According to hybrid DFT (HSE06), ordered Ga₀.₅Al₁.₅O₃ (space group No. 146) has a net moment of 0.00 μB per atom.

At the r²SCAN+rVV10 level, Al₂Pb₂Te₅ (space group No. 164) shows a net moment of 0.00 μB per atom.

According to r²SCAN+rVV10, As₅Li₁₁Si₆Te₂₂ (space group No. 1) has a net moment of 0.00 μB per atom.

At the r²SCAN+rVV10 level, Bi₂In₂Se₂Te₃ (space group No. 166) shows a net moment of 0.00 μB per atom.

At the HSE06+D3 level, Cl₆HfHg₂ (space group No. 12) shows a net moment of 0.00 μB per atom.

At the DFT (r2SCAN) level, K2ZnTe2 (space group Ibam) shows a net moment of 0.00 μB per atom.

According to hybrid DFT (HSE06), F₆Rb₃Y (space group No. 139) has a net moment of 0.00 μB per atom.

At the DFT (r2SCAN) level, AgLaNb₄O₁₂ (space group No. 1) shows a net moment of 0.00 μB per atom.

According to DFT (r2SCAN), LiZnAsO4·H2O (space group Pna21) has a net moment of 0.00 μB per atom.

According to r²SCAN+D4, AgCN (silver cyanide) (space group No. 160) has a net moment of 0.00 μB per atom.

At the DFT (r2SCAN) level, CaCd2 (space group Fd-3m) shows a net moment of 0.00 μB per atom.

According to DFT (r2SCAN), K₂MoO₆Te (space group No. 160) has a net moment of 0.00 μB per atom.

At the DFT (r2SCAN) level, HO₄Rb₂Ta (space group No. 1) shows a net moment of 0.00 μB per atom.

According to DFT (r2SCAN), Ga₂NbO₈Sb (space group No. 3) has a net moment of 0.00 μB per atom.

According to DFT (r2SCAN), Cu₂LiS₄V (space group No. 42) has a net moment of 0.00 μB per atom.

At the r²SCAN+rVV10 level, HfPb₃S₇Si (space group No. 173) shows a net moment of 0.00 μB per atom.

At the DFT (r2SCAN) level, AcAgCdSe₃ (space group No. 63) shows a net moment of 0.00 μB per atom.

At the rev-vdW-DF2 level, LiSrN (space group P42/mmc) shows a net moment of 0.00 μB per atom.

At the DFT-PBE level, BaIn₃ (space group No. 221) shows a net moment of 0.00 μB per atom.

According to DFT (r2SCAN), Ca2Pt (space group Pnma) has a net moment of 0.00 μB per atom.

At the DFT (r2SCAN) level, CMgNi₃ (space group No. 221) (remark: the magnetic order is undecided) shows a net moment of 0.11 μB per atom.

According to DFT (r2SCAN), Ca2Pd3Ga (space group R-3m) has a net moment of 0.00 μB per atom.

According to DFT (r2SCAN), AgNaSe (space group No. 62) has a net moment of 0.00 μB per atom.

At the DFT (r2SCAN) level, NaCl-type thorium monophosphide shows a net moment of 0.00 μB per atom.